Q: What does r²SCAN give for MgBe₂N₂ [P-3m1]?
A: The modulus of rigidity (G) is 182 GPa and the tensile modulus is 418 GPa.

Q: What does r²SCAN give for Mg₃Ru₂In₅ [P4/mmm] (remark: the magnetic order is undecided)?
A: The maximum magnetic moment on an individual atom is 0.52 μ_B, the magnetization is 0.05 T, the absolute value of the spin polarization at EF is 6 % and the energy change from FM to the most stable non-FM ordering is 3 meV per magnetic atom.

Q: What does r²SCAN give for MgInSiN₃ [P2₁]?
A: The formation energy is -0.87 eV atom⁻¹.

Task: estimate the HSE06 result for NaFeCr₄S₈ [Cm].
Answer: calculated smallest direct band-gap energy Eg,dir 1.11 eV

Q: What does r²SCAN give for Ag₂InGe [P2₁/m]?
A: The ρ is 8.26 g/cm3, the energy above the lowest-energy combination of other phases is 29 meV atom⁻¹, the cohesive energy per atom is 3.02 eV atom⁻¹ and the density of states at the Fermi level is 0.21 per eV per atom.

Q: What does r²SCAN give for Ti₂RuO₆ [P2₁/c]?
A: The ρ is 5.15 g/cm3, the energy above the lowest-energy combination of other phases is 29 meV atom⁻¹ and the cohesive energy per atom is 6.22 eV atom⁻¹.

Q: What does vdW-DF-cx give for V₂MoSe₆ [P6₃/mmc]?
A: The ρ is 6.28 g/cm3 and the density of states at the Fermi level is 0.29 per eV per atom.

Q: What does r²SCAN give for Ge₂N [P-1]?
A: The calculated Eg is 0.67 eV.

Task: estimate the r²SCAN result for HgCoS₂ [R3m].
Answer: formation energy -0.30 eV atom⁻¹

Task: estimate the HSE06 result for CsCd4Fe5S12 [P1].
Answer: calculated smallest direct band-gap energy Eg,dir 2.16 eV

Q: What does GGA-PBEsol give for Nb₁₅Fe₁₆Sb₁₆ [I-43m] (remark: the magnetic order is undecided)?
A: The net magnetization is 0.00 Bohr magnetons per atom.

Q: What does r²SCAN give for Co2CuGe3 [P63/mcm]?
A: The formation energy is 0.02 eV atom⁻¹.

Task: estimate the r²SCAN result for Hf₃MoN₆ [Pnma].
Answer: formation energy -1.37 eV atom⁻¹

Task: estimate the r²SCAN result for BaSrHf₂N₄ [P4/nmm].
Answer: ρ 7.65 g/cm3, energy above the lowest-energy combination of other phases 4 meV atom⁻¹ and cohesive energy per atom 6.06 eV atom⁻¹

Q: What does r²SCAN give for BaRh₂SiS₆ [P1]?
A: The formation energy is -1.04 eV atom⁻¹.

Task: estimate the r²SCAN result for a KSbF₆(1 0 0) slab [Fm-3m].
Answer: ionisation energy 10.05 eV

Task: estimate the r2SCAN+rVV10 result for Ga2Sn2O3 [Cmm2].
Answer: formation energy -1.10 eV atom⁻¹

Task: estimate the r²SCAN result for the (11-1) surface of MgB12H9 [P1] (remark: may be polar).
Answer: surface formation energy 0.62 J/m2

Q: What does r²SCAN give for BaMn₃S₄ [Pbcm]?
A: The net magnetization is 0.00 Bohr magnetons per atom.

Task: estimate the PBEsol+DMFT at 600 K with a fixed double counting, paramagnetic result for Mn2FeS3 [P4/nmm] (double counting: fixed, bands: pbesol, kelvin: 600).
Answer: PM-state E_gap (DMFT) 0.0 eV, largest screened local moment along one axis from paramagnetic DMFT 4.10 μ_B and maximum instantaneous local moment along a single axis (DMFT) 4.19 μ_B

Q: What does r²SCAN give for LuFe4Si2 [Pnnm]?
A: The V/N is 13.6 Å³ per atom.

Task: estimate the r²SCAN result for ZnWN₂ [P6₃/mmc].
Answer: ρ 11.59 g/cm3 and cohesive energy per atom 5.16 eV atom⁻¹

Task: estimate the r2SCAN+U result for Fe₂MoO₆ [C2].
Answer: net magnetization 0.00 Bohr magnetons per atom

Task: estimate the r²SCAN result for HfPdGe [Pnma].
Answer: modulus of rigidity (G) 83 GPa and tensile modulus 214 GPa

Q: What does r2SCAN+U give for CsSrFe3O6 [Pca21]?
A: The V/N is 18.1 Å³ per atom.

Q: What does HSE06 give for Ti2ON2 [P1]?
A: The calculated Eg is 2.14 eV.

Q: What does r2SCAN+rVV10 give for ZnMn₃Te₄ [I-42m]?
A: The net magnetization is 0.00 Bohr magnetons per atom.

Q: What does HSE06 give for Na₃AgPdPtSe₄ [Pmn2₁]?
A: The calculated Eg is 1.19 eV.

Task: estimate the r2SCAN+U result for CoAs2O4 [P42/mbc].
Answer: calculated smallest direct band-gap energy Eg,dir 3.00 eV

Task: estimate the r²SCAN result for Sc₆MnNi [P-4].
Answer: net magnetization 0.00 Bohr magnetons per atom

Q: What does r2SCAN+rVV10 give for KNa₃Cr₄Te₈ [R-3m]?
A: The formation energy is -0.72 eV atom⁻¹.

Task: estimate the diffusion Monte Carlo on cohesion (with LDA's fixed nodes) result for NaIO₃ [R3c].
Answer: E_coh (DMC) 2.97 eV atom⁻¹